At the r2SCAN meta-GGA level, an In atom (neighbours O at 2.09, 2.10, 2.12, 2.14 and 2.18 Å; nearest metal Zn at 2.94 Å; 5.31 Å from the defect) at an O vacancy holding one H (charge 0; as H on metal; the missing O was bonded to 3 In and 1 Zn; nearest metals In at 1.8 Å, Zn at 2.2 Å, In at 2.5 Å, In at 2.7 Å and In at 2.8 Å) in low-density non-crystalline InGaZnO4 (mass density 5.53 g/cm³) (remark: not checked against measurements; a learned potential made the glass; it may ionize in a larger cell; this method's Ga and In couplings were 30 to 70% too small in two measured radicals; the isotropic part lacks core polarization; this form is never the stable one in HSE06) shows a ¹¹⁵In isotropic hyperfine coupling constant of 154 MHz, a principal value of A(¹¹⁵In) with the smallest magnitude of 150 MHz, a ¹¹⁵In hyperfine coupling tensor principal component (intermediate in magnitude) of 150 MHz and a ¹¹⁵In HFCC (largest-magnitude principal component) of 163 MHz.